DFT results

CsKAs2P (space group No. 69) by r2SCAN+rVV10 => shortest As–P bond length 2.27 Å, shortest K–P bond length 3.40 Å, shortest Cs–P bond length 3.70 Å
SrCuSF (space group P4/nmm) by DFT-r2SCAN => valence-band separation E_v1 − E_v2 0.00 eV
Na3Sr2SbO6 (space group C2/m) by DFT-r2SCAN => b-axis hole mass m_h,b 2.9 m0, a-axis hole effective mass 3.2 m0, effective mass of holes along c* 13 m0
BaSrPBr (space group No. 160) by DFT-HSE06 => calculated smallest direct gap 2.10 eV, calculated E_g^SOC 2.04 eV
AgAl3 (space group No. 13) by DFT-r2SCAN => reflection dip wavelength λ_dip 450 nm, dip reflectivity R_dip 77 %
CaSc2Rh3 (space group No. 123) by DFT-r2SCAN => real part of the relative permittivity at 633 nm -6.6, imaginary permittivity ε″ at 633 nm 10
CrSnO4 (space group I-4m2) by r2SCAN+U => interband part of Im ε(ω) at a photon energy of 0.5 eV 7.6, interband part of Im ε(ω) at a photon energy of 0.75 eV 13, interband part of Im ε(ω) at a photon energy of 1 eV 4.1, interband part of Im ε(ω) at a photon energy of 1.25 eV 4.4, interband part of Im ε(ω) at a photon energy of 1.5 eV 5.0, interband part of Im ε(ω) at a photon energy of 2 eV 0.91
Ca4MgAg (space group No. 216) by DFT-r2SCAN => average net Bader charge per Ca atom 1.11 e, average net Bader charge per Mg atom -1.80 e, average net Bader charge per Ag atom -2.65 e
CdBiSb (space group C2) by r2SCAN+rVV10 => real part of the relative permittivity at 633 nm -4.1, imaginary permittivity ε″ at 633 nm 40
Na3NiRh3S8 (space group No. 166) by r2SCAN shifted to the HSE06 gap => n_∞ 3.15, ion-clamped dielectric constant 9.90, refractive index at 589 nm 3.59, Δn(λ → ∞) 0.718, birefringence at 589 nm 1.103, direct absorption onset at α = 1 μm⁻¹ 1.37 eV
Sr2PdCuAl4 (space group No. 38) by DFT-r2SCAN => spectral reflectance R(λ) at 450 nm 46 %, spectral reflectance R(λ) at 550 nm 44 %, spectral reflectance R(λ) at 633 nm 49 %, spectral reflectance R(λ) at 650 nm 52 %
Ba5Tm8Zn4O21 (space group I4/m) by DFT-r2SCAN => average net Bader charge per Ba atom 1.53 e, average net Bader charge per Tm atom 2.16 e, average net Bader charge per Zn atom 1.24 e, average net Bader charge per O atom -1.42 e
ZnInGa5 (space group No. 123) by DFT-r2SCAN => average volume per atom 19.2 Å³ per atom
Sc4MgCu (space group No. 123) by DFT-r2SCAN => spectral reflectance R(λ) at 450 nm 49 %, spectral reflectance R(λ) at 550 nm 54 %, spectral reflectance R(λ) at 633 nm 52 %, spectral reflectance R(λ) at 650 nm 51 %
SmZnGa (space group No. 194) by DFT-r2SCAN (remark: 4f levels left out) => calculated VBM–CBM gap 0.00 eV
VPd2Ag (space group No. 123) by DFT-r2SCAN => stiffness matrix element C11 243 GPa, stiffness matrix element C12 64.9 GPa, stiffness matrix element C13 124 GPa, stiffness matrix element C33 195 GPa, stiffness matrix element C44 72.7 GPa, stiffness matrix element C66 24.3 GPa
MgFeF4 (space group No. 15) by DFT-HSE06 => calculated smallest direct gap 4.05 eV
LaCeF6 (space group No. 38) by DFT-HSE06 => calculated smallest direct gap 4.80 eV
CaMn6As4 (space group No. 187) by DFT-r2SCAN => g(E_F) 0.098 per eV per atom
CaBe2Ge2-type UCo2P2 by DFT-r2SCAN => U 6d orbital occupancy per atom 3.1, U 5f orbital occupancy per atom 3.0, occupied U 5f band center relative to the Fermi level -0.99 eV, Co 3d orbital occupancy per atom 7.9, occupied Co 3d band center relative to the Fermi level -2.36 eV, P 3p orbital occupancy per atom 3.5
Ba3Zr2S7 (space group Cmmm) by r2SCAN + spin-orbit coupling => valence-band spin splitting 0.00 meV, spin-splitting coefficient α_VB 0.00 eV Å, spin splitting of the conduction band 0.00 meV, linear spin-splitting coefficient of the conduction band 0.00 eV Å
Ag2NiPdF6 (space group No. 2) by r2SCAN+U shifted to the HSE06 gap => principal refractive index at 589 nm (44° from b) 1.79, principal refractive index at 589 nm (47° from b) 1.86, n (λ = 589 nm, E at 35° to c) 1.87
YCoFeO5 (space group No. 14) by r2SCAN+U shifted to the HSE06 gap => calculated energy difference ΔE (absorption onset minus band gap) 0.21 eV, direct absorption onset at α = 10 μm⁻¹ 2.77 eV, optical absorption coefficient for vertical transitions at a wavelength of 589 nm 0.71 per μm, ideal PCE at 0.5 μm absorber thickness (direct transitions only) 18.7 %
C15H16F3NO4 (space group P-1) by r2SCAN+rVV10 => valence-band separation E_v1 − E_v2 0.13 eV